Crystal, Space group, System, Theory, Remark, Result
Hf2N2IBr, -, 2D slab, r2SCAN+rVV10, -, calculated smallest direct gap 2.620 eV
Sn5SSe4, "R-3m, #166", constrained to the Ge5SSe4 lattice, GGA-PBEsol, -, mean distance to the nearest neighbour 2.749 Å; mean distance from the Sn site to its 6 nearest neighbours 2.759 Å
NbWO4, "Cmmm, #65", +1.2% biaxial strain parallel to (001), PET-MAD-S 1.6 (machine-learned potential), -, "energy relative to the unstrained cell 5.703 meV/atom; mean in-plane stress, positive in tension 6.720 GPa"
HfGeSiO6, "P2, #3", -, GGA-PBE, -, electron effective mass 0.66 m_e
CoNiZnSn, "P4mm, #99", +1.2% biaxial strain parallel to (001), GGA-PBEsol, -, calculated band gap 0.00 eV
Mn2AlB2 MAB phase, -, -, GGA-PBE, -, magnetic moment 0.16 μB/atom
CoNi2F6, "P4_2/mnm, #136", -, PBE+U, -, formation energy -2.36 eV/atom
Mg2SnSiN4, I-4, -, SevenNet-0 (machine-learned potential), without LO-TO splitting, highest zone-center phonon 771 cm-1
Mg4SeTe3, "P-4m2, #115", -0.75% biaxial strain parallel to (100), GGA-PBEsol, -, volume 31.2 Å³/atom
α-Si3N4, "P31c, #159", sheared by +5.4% between the [0001] and [1-100] axes, GFN1-xTB (tight binding), -, energy relative to the unstrained cell 8.535 meV/atom; shear stress 4.426 GPa
In4TeSeS2, P3m1, +3% biaxial strain in the (0001) plane, MACE-MPA-0+D3(BJ) (machine-learned potential), -, "energy relative to the unstrained cell 11.92 meV/atom; mean in-plane stress, positive in tension 2.008 GPa"
Mg14CdSb, "P-6m2, #187", -, GGA-PBEsol, -, volume 22.2 Å³/atom
Fe2CoNi, "P4/mmm, #123", -1.5% uniaxial deformation along [100], GGA-PBE, -, density of states at the Fermi level 1.126 states/eV per atom; mean Fermi velocity 3.008 10⁵ m/s; spin polarisation near the Fermi level -35.08 %; largest spin moment on one atom 2.517 μB
kesterite Cu2ZnSiSe4, -, -, GGA-PBEsol, -, elastic constant C33 98.96 GPa; elastic constant C44 41.92 GPa; Poisson's ratio (Hill average) 0.316; longitudinal speed of sound in a polycrystal 4.630 km/s; transverse speed of sound in a polycrystal 2.400 km/s; elastic Debye temperature 291.1 K
LiCu2F5, "Cmcm, #63", +2.4% axial strain along [001] at fixed cross-section, GGA-PBEsol, -, mean distance to the nearest neighbour 1.924 Å; shortest distance from F to its first shell of neighbours 1.899 Å; longest distance from F to its first shell of neighbours 2.147 Å
β-Mo2N, -, +2% uniaxial deformation along [001], LDA, -, "density of states within about 0.2 eV of the Fermi level 0.663 states/eV per atom; energy relative to the unstrained cell 4.435 meV/atom; uniaxial stress, positive in tension 6.452 GPa"